Calculated properties

Sr2SnSiN4 (I-4) by DFT-r2SCAN → formation enthalpy -0.89 eV atom⁻¹
HfTaC2 (P4/mmm) by DFT-r2SCAN → V/N 11.7 A^3/atom
Na2Th2Ir5Si5 (P4/mmm) by r2SCAN+rVV10 → formation enthalpy -0.93 eV atom⁻¹
Li3Ba4ZrSi4 (P-42m) by r2SCAN+rVV10 → mass density 3.85 g cm⁻³, signed distance to the hull of all other phases (positive above) 71 meV per atom, cohesive energy of the solid 3.69 eV atom⁻¹, DOS at the Fermi level 0.62 per eV per atom
Mn3(PO4)2 (P21/c) by DFT-HSE06 → magnetization M 0.00 μ_B/atom
CaSi2S5 (C2/m) by DFT-r2SCAN → computed band gap 2.11 eV
Cs3Cu2Cl5 (Pnma) by r2SCAN+rVV10 → mass density 3.81 g cm⁻³, signed distance to the hull of all other phases (positive above) 9 meV per atom, cohesive energy of the solid 3.39 eV atom⁻¹
Ba3GaN3 (P63/m) by DD-RSH-CAM with spin-orbit coupling → computed bandgap difference (lowest direct − fundamental, DD-RSH-CAM) 0.11 eV
Mn3Si2O(PO4)6 (R-3c) by r2SCAN+U → computed band gap 2.10 eV
SrSc2O4 (Pnma) by DFT-HSE06 → computed lowest direct bandgap 5.17 eV, computed fundamental gap including spin–orbit effects 5.17 eV, mass density 4.61 g cm⁻³, signed distance to the hull of all other phases (positive above) -30 meV per atom [experiment: density 4.59 g/cm³]
β-InSe, H_{i} by r2SCAN+rVV10, against HSE06's band edges → donor energy level below the bottom of the conduction band 0.49 eV, acceptor ionisation energy (EA − EV) 0.71 eV, deepest defect level measured from the nearest band edge 0.49 eV, E_f(H_i⁺, EF = E_VBM) 1.18 eV
Zr3As(113) surface (Cmcm) by DFT-r2SCAN → work function Φ 3.50 eV
fcc Zn(100) surface by DFT-r2SCAN → work function Φ 4.15 eV [experiment: Zn (P63/mmc): work function 4.33 eV (relatively uncertain value, photoemission)]
CuAl7Ta16O48 (Cmmm) by DFT-r2SCAN → magnetization M 0.00 μ_B/atom
LiSnP (R3m) by r2SCAN+rVV10 → shear elastic modulus 16 GPa, Young's modulus (Y) 41 GPa
CuMgBeAlS4 (I-4) by DFT-r2SCAN → magnetization M 0.00 μ_B/atom
NaNbO3 (P-1) by DFT-r2SCAN → shear elastic modulus 23 GPa, Young's modulus (Y) 61 GPa
MgCd2BeS4 (I-4) by DFT-HSE06 → formation enthalpy -1.05 eV atom⁻¹
ordered In1.5Ga0.5S3(001) surface (I4_1/amd) by DFT-r2SCAN → IP 6.08 eV
HfTi5CN5 (P3m1), no spin by DFT-r2SCAN → V/N 10.0 A^3/atom
Ni2Pt (C2/m) by DFT-r2SCAN → maximum on-site magnetic moment 0.92 μB, net magnetization 0.61 T, magnitude of the spin polarisation P at the Fermi energy 68 %, energy change from FM to the most stable non-FM ordering 12.9 meV per magnetic atom
Ba5Sc2NbO9Br2 (P4mm) by r2SCAN+rVV10 → magnetization M 0.00 μ_B/atom
CaAu3Al7 (R-3c) by DFT-r2SCAN → formation enthalpy -0.50 eV atom⁻¹
Y2AuAlO5 (P31m) by DFT-r2SCAN → mass density 6.49 g cm⁻³, signed distance to the hull of all other phases (positive above) 87 meV per atom, cohesive energy of the solid 6.32 eV atom⁻¹
La3AlC3 (Pmma), O at infinite dilution by r2SCAN+rVV10 → E_sol(O_C) -5.65 eV, solution energy of O on the C site at saturation 0.55 eV, relaxation volume of O on the C site -8.3 Å³
ScMoGe (P-62m) by DFT-r2SCAN (remark: the magnetic order is undecided) → maximum on-site magnetic moment 0.65 μB, net magnetization 0.17 T, magnitude of the spin polarisation P at the Fermi energy 20 %, energy change from FM to the most stable non-FM ordering 3 meV per magnetic atom
ordered Mg0.45Cd0.05Zn0.5O (Pm) by r2SCAN+rVV10 → mass density 4.55 g cm⁻³, signed distance to the hull of all other phases (positive above) 65 meV per atom, cohesive energy of the solid 4.47 eV atom⁻¹
HfS2 (Fd-3m) by r2SCAN+D4 → bulk modulus B 49 GPa [experiment: HfS2 (P-3m1): bulk modulus 31.9 GPa]
SrMoN2 (P6_3/mmc) by DFT-r2SCAN → mass density 7.13 g cm⁻³, signed distance to the hull of all other phases (positive above) 173 meV per atom, cohesive energy of the solid 5.03 eV atom⁻¹
Sc4Ir7As6 (Im-3m) by revTPSS → formation enthalpy -0.80 eV atom⁻¹
Li2TiN2 (I4_1/acd) by DFT-r2SCAN → mass density 2.76 g cm⁻³, signed distance to the hull of all other phases (positive above) 71 meV per atom, cohesive energy of the solid 4.66 eV atom⁻¹
LiTlCd2Te4 (I-42m), V_{Cd}[0], Cd-rich by r2SCAN+rVV10 → E_form 2.84 eV